an optimally tuned hybrid (PBE-based, with a spin-orbit correction) run on chalcopyrite ZnGeP2 [I-42d] finished: excess of the minimum direct energy gap over Eg as predicted by the optimally tuned hybrid = 0.16 eV
DFT-r2SCAN run on IrBe [Pm3̄m, #221] finished: shear elastic modulus = 143 GPa, modulus of elasticity in tension = 366 GPa